Calculated properties

PBEsol ΔSCF on r2SCAN geometries gives N on O's site next to Si on Hf's site in HfZrO4 (space group Pc) (polar orthorhombic phase, Hf and Zr in alternate (001) planes, charge -1, on the O site with 2 Hf at 2.12 to 2.24 Å and 2 Zr at 2.15 to 2.26 Å, atom: Si with 3 O at 1.64 to 1.74 Å, 1 N at 1.67 Å and 2 Zr at 2.93 to 2.94 Å, part of the defect) (remark: such values missed their lab check; the frozen core may make Si's shifts 10 to 20% too large) a ΔE$_B$(Si 2p) relative to Si_Hf (q = 0) of -0.88 eV.